{"formula": "Ag2SrSnCl6", "sg": "R3", "xc": "PET-MAD-S 1.6 (machine-learned potential)", "formation energy [eV/atom]": -1.4}
{"formula": "Si5CGe4", "sg": "R3m", "xc": "OFR2", "remark": "doubtful: it includes the strain energy of another functional's geometry", "formation energy [eV/atom]": 0.2}
{"formula": "rock-salt ScSe", "case": "biaxially strained by -1% in the (001) plane", "xc": "HSE06", "remark": "without LO-TO splitting", "highest zone-center phonon frequency [cm-1]": 263}
{"formula": "rock-salt CaSe", "sg": "Fm-3m", "case": "+1% uniaxial strain along [111]", "xc": "PBEsol", "energy relative to the unstrained cell [meV/atom]": 0.532, "uniaxial stress, positive in tension [GPa]": 0.704}